Crystal; Space group; Case; Theory; Remark; Electron affinity [eV]
silicon-III; -; (110) face, film thickness: 7.0 Å, termination: H; PBEsol; -; 3.66
hexagonal BaMn3As3; P6_3/m; (0001) face, 4.1 Å thin film; PBEsol; -; 4.52
orthorhombic Al5NP3As; Imm2; (100) face, 3.8 Å thin film; LDA; -; 4.23
triclinic Mg2Pb2Se3Te; P1; (010) face, 8.3 Å thin film; r²SCAN; -; 3.37
monoclinic HfZrSe3Te; C2/m; 2D sheet, 3 ML; HSE06+D3; -; 5.08
Ga4N3As; Cm; (010) surface, 5.0 Å film; HSEsol; -; 4.08
tetragonal FeMoO4Cl; P4/nmm; 2D sheet, 2 ML; r²SCAN+rVV10; not the ground state; 6.77
Ca2Pb; Pnma; (100) surface, 7.4 Å film; r²SCAN; -; 2.44
Zn6S5Se; P31m; (10-10) surface, 17.2 Å film; LDA; -; 4.01
monoclinic YSbS3; P2_1/m; (010) face, 6.1 Å thin film; HSE06; -; 4.12
orthorhombic K2Ag2GeS4; Fddd; (001) face, 10.4 Å thin film; PBEsol; -; 2.90
hexagonal Ca2Cu2AsSb; P-6m2; (11-20) face, 8.6 Å thin film; HSEsol; doubtful: this k-mesh is coarse for a metal; 3.02